Computed values

Within r²SCAN, MnPt<sub>3</sub>Pd in Imm2 (remark: not the ground state; doubtful: it includes the strain energy of another functional's geometry) is found to have a ΔE<sub>f</sub> of -0.29 eV per atom.
Within HSE, MgGe<sub>2</sub> in R-3m is found to have a cell volume per atom of 20.9 Å³/atom.
Within SevenNet-l3i5 (machine-learned potential), K<sub>2</sub>SF<sub>2</sub>Cl<sub>4</sub> in I4/mmm is found to have a cell volume per atom of 24.7 Å³/atom.
Cd3SSe2 in P3m1 was studied in PET-OMAD-S+D3(BJ) (machine-learned potential), where its ΔE<sub>f</sub> equals -0.54 eV per atom.
LaLiCu<sub>2</sub>Ni<sub>2</sub> in P-3m1 (biaxially strained by +2% in the (10-10) plane) was studied in LDA (VWN), where its density of states N(E) averaged over approximately E<sub>F</sub> ± 0.2 eV equals 0.557 states/eV per atom.
Within MACE-MPA-0 (machine-learned potential), LiSmS<sub>2</sub> in Fd-3m is found to have a polycrystalline shear wave velocity of 2.169 km s⁻¹ and an elastic Debye temperature θ<sub>D</sub> of 257.9 K.
Within WC, Li<sub>3</sub>MoO<sub>3</sub>Br<sub>3</sub> in R3 (remark: doubtful: it includes the strain energy of another functional's geometry) is found to have a ΔE<sub>f</sub> of -1.65 eV per atom.
C4H16Cl4FeN2 in P21/c (at 1.5 GPa) was studied in r²SCAN+D3(BJ), where its highest spin magnetic moment among all atomic sites equals 3.467 μB.
AlPS<sub>2</sub>Se<sub>2</sub> in P1 was studied in LDA (remark: doubtful), where its hole effective mass (harmonic mean over directions) equals 0.821 mₑ.
ordered Hg<sub>0.4</sub>Zn<sub>0.6</sub>S<sub>0.2</sub>Se<sub>0.8</sub> in R3m (at the lattice parameters of Cd<sub>2</sub>Zn<sub>3</sub>SSe<sub>4</sub>) was studied in r²SCAN, where its hole effective mass (harmonic mean over directions) equals 0.208 mₑ.
ordered Mo<sub>0.75</sub>W<sub>0.25</sub>Se<sub>2</sub> in Cm was studied in rev-vdW-DF2, where its energy relative to the ordered R3m structure equals 0.002 meV atom⁻¹.
Within HSE, red lead (Pb<sub>3</sub>O<sub>4</sub>) in Pbam (uniaxial strain ε = -0.5% along [100]) is found to have an electron effective mass of 0.47 mₑ.